Simulation summary

Task: estimate the DFT-r2SCAN result for orthorhombic LaCm3O4Cl4 in Amm2, orthorhombic.
Answer: V/N 18 Å³/atom

Task: estimate the DFT-r2SCAN result for C14 CeOs2 in P63/mmc.
Answer: average Bader charge of Ce 1.40 e and average Bader charge of Os -0.70 e

Task: estimate the r²SCAN+rVV10 result for C16H12F6N2O2Pd in P-1.
Answer: occupation n_2p per N atom 3.5, N 2p-band center vs. VBM (occupied states) -5.40 eV, occupation n_1s per H atom 0.7, H 1s-band center vs. VBM (occupied states) -5.84 eV, occupation n_4d per Pd atom 8.6 and Pd 4d-band center vs. VBM (occupied states) -1.92 eV

Q: What does DFT-r2SCAN give for orthorhombic Ta6NbRu5 in Immm, orthorhombic (remark: metallic, and in good metals electrons carry most of the heat)?
A: The K/G is 2.77, the P-wave velocity V_P is 5.10 km s⁻¹, the shear sound velocity is 2.52 km s⁻¹, the Debye sound velocity v_D is 2.83 km s⁻¹, the Debye characteristic temperature is 334 K and the glass limit of κ_lat is 0.89 W/(m·K).

Task: estimate the r²SCAN+rVV10 result for cubic antiperovskite Sr3AsN.
Answer: energy above the convex hull 27 meV/atom, atomization energy per atom 3.85 eV/atom and volumetric mass density 4.49 g/cm^3

Q: What does DFT-r2SCAN give for orthorhombic ScNiZn in Pnma, orthorhombic?
A: The imaginary part of the dielectric constant due to interband transitions at 0.5 eV is 78, the imaginary part of the dielectric constant due to interband transitions at 0.75 eV is 64, the imaginary part of the dielectric constant due to interband transitions at 1 eV is 43, the imaginary part of the dielectric constant due to interband transitions at 1.25 eV is 31, the imaginary part of the dielectric constant due to interband transitions at 1.5 eV is 23 and the imaginary part of the dielectric constant due to interband transitions at 2 eV is 21.

Q: What does DFT-r2SCAN give for trigonal Ca2CuAu6 in P-3m1, trigonal?
A: The occupation n_3d per Cu atom is 9.8, the occupied Cu 3d band center relative to the Fermi level is -2.66 eV, the occupation n_5d per Au atom is 9.8 and the occupied Au 5d band center relative to the Fermi level is -4.66 eV.

Task: estimate the DFT-r2SCAN result for orthorhombic Sr2BiAlS5 in Cmc21, orthorhombic.
Answer: V/N 25 Å³/atom

Q: What does r²SCAN with spin–orbit coupling give for orthorhombic Ba3AlAs3 in Pnma, orthorhombic?
A: The band gap E_g including spin-orbit coupling (r2SCAN) is 0.68 eV.

Task: estimate the DFT-r2SCAN result for cubic RuRhCuGe in F-43m, cubic.
Answer: DOS at the Fermi level 0.98 per eV per atom

Task: estimate the DFT-r2SCAN result for rhombohedral Li4Cd2Sn in R-3m, rhombohedral.
Answer: Re(ε) at 633 nm -6.8 and Im(ε) at 633 nm 12

Q: What does DFT-r2SCAN give for rhombohedral BaAgAu2 in R-3m, rhombohedral?
A: The d_NN(Ag–Au) is 2.81 Å and the d_NN(Ba–Au) is 3.35 Å.

Q: What does r²SCAN+rVV10 give for triclinic C32H24N6O2 in P-1, triclinic?
A: The V/N is 9 Å³/atom.

Q: What does r²SCAN shifted to the HSE06 gap give for AuScSnSeS2 in Cmcm?
A: The n_a(589 nm) is 4.62, the refractive index n along [010] at λ = 589 nm is 5.21 and the index of refraction for c-polarized light (589 nm) is 3.89.

Q: What does DFT-r2SCAN give for Au2In3 in P63/mmc?
A: The imaginary part of the dielectric constant due to interband transitions at 0.5 eV is 118, the imaginary part of the dielectric constant due to interband transitions at 0.75 eV is 58, the imaginary part of the dielectric constant due to interband transitions at 1 eV is 38, the imaginary part of the dielectric constant due to interband transitions at 1.25 eV is 34, the imaginary part of the dielectric constant due to interband transitions at 1.5 eV is 34 and the imaginary part of the dielectric constant due to interband transitions at 2 eV is 28.

Q: What does r²SCAN+rVV10 give for cubic Fr2LiPuBr6 in Fm-3m, cubic?
A: The ΔE to next VB (same spin) is 0.05 eV and the energy spacing ΔE between the α- and β-spin valence-band tops is 1.56 eV.